DFT results

At the r2SCAN ΔSCF on r2SCAN+rVV10 geometries level, a C atom (in CH3Al; bonded to 3 H and Al) of reacted AlMeCl2 (split into CH3Al (on Mo) and 2 × Cl (on Mo)) on bare Mo(110) (coverage 0.89 per nm²) (remark: not checked against measurements; other products may be lower) shows an initial-state part of the C 1s shift (relative to C bonded to 3 H and Al in gaseous AlMeCl2, after adding the adsorbate-free surface's work function) of -0.30 eV.